crystal	space group	theory	result
monoclinic intermetallic SrAu$_{2}$Ga$_{3}$	#12	r2SCAN	nearest neighbours (Au–Ga) 2.56 Å; nearest neighbours (Ga–Ga) 2.56 Å; nearest neighbours (Sr–Ga) 3.21 Å
trigonal barium titanium niobium oxide Ba$_{8}$Ti$_{3}$Nb$_{4}$O$_{24}$	#156	r2SCAN	mean Bader basin volume (Ba) 21.8 Å³; mean Bader basin volume (Ti) 6.9 Å³; mean Bader basin volume (Nb) 9.1 Å³; mean Bader basin volume (O) 13.3 Å³
monoclinic rubidium chromium uranium selenide Rb$_{2}$CrU$_{2}$Se$_{6}$	#12	r2SCAN+rVV10	energy of formation -1.39 eV/atom
orthorhombic InAsO$_{4}$	#62	r2SCAN	bulk over shear modulus 1.92; longitudinal sound speed 5.25 km/s; transverse sound speed 2.91 km/s; mean sound speed 3.24 km/s; Debye temperature 407 K; minimum lattice thermal conductivity 1.1 W/(m K)
HfFe2Al5	I4/mmm	r2SCAN	permittivity at 633 nm (ε1) 3.1; permittivity at 633 nm (ε2) 25
Ti2WNi	P4/mmm	r2SCAN	volume 14.7 Å³/atom
tetragonal intermetallic CsKMg$_{2}$Bi$_{2}$	#99	r2SCAN+rVV10	mean Bader charge (Cs) 0.65 e; mean Bader charge (K) 0.76 e; mean Bader charge (Mg) 1.49 e; mean Bader charge (Bi) -2.20 e
tetragonal intermetallic Mg$_{2}$PdCu	#123	r2SCAN	absorption of a small sphere in water (400 to 700 nm) 25 μm²/μm³; absorption of a small sphere in water (700 to 1350 nm) 1.7 μm²/μm³